Calculated properties

Al<sub>7</sub>Cu in P4/mmm (at the lattice parameters of AgAl<sub>7</sub>) was studied in AM05 (remark: doubtful), where its electronic DOS in a window of about ±0.2 eV centered on the Fermi energy equals 0.372 states/eV per atom. Experimentally, AuCu3 (phase not stated) has a formation enthalpy of -6.84 kcal/mol (298.15 K). AuCu3 in P63/mmc was studied in DFT (r2SCAN), where its E<sub>f</sub> equals -0.04 eV/atom.